DFT results

formula & system & functional & remark & lower bound of the common logarithm of the bare Si to Si$_{3}$N$_{4}$ uptake-rate ratio at T = 400 °C & lower bound of the common logarithm of the bare Si to Si$_{3}$N$_{4}$ uptake-rate ratio at T = 500 °C & lower bound of the common logarithm of the bare Si to Si$_{3}$N$_{4}$ uptake-rate ratio at T = 600 °C & log₁₀ of the bare Si to Si$_{3}$N$_{4}$ uptake-rate ratio at 400 °C (upper limit) & log₁₀ of the bare Si to Si$_{3}$N$_{4}$ uptake-rate ratio at 500 °C (upper limit) & log₁₀ of the bare Si to Si$_{3}$N$_{4}$ uptake-rate ratio at 600 °C (upper limit) \\
\hline
bare Si(100), with buckled dimers (p(2×2)) versus amorphous Si3N4 with 4.3 NH2 and 4.3 NH per nm² & initial uptake of (tert-butyl)phosphine with no inhibitor, precursor partial pressure 10 Pa & transition-state theory on HSE06-D3(BJ)//r²SCAN+rVV10 (no better than guessing on published processes) & r2SCAN+rVV10 missed its lab check on sticking probabilities; first steps on ideal surfaces, not a film's selectivity; one patch of a glass that a learned potential made; the limits are for a further step that takes 1 s or no time; the slab has a lower form; this approach missed its lab check on selectivity; uptake on bare Si may be too low & 13.7 & 10.6 & 8.3 & 17.6 & 16.3 & 15.0 \\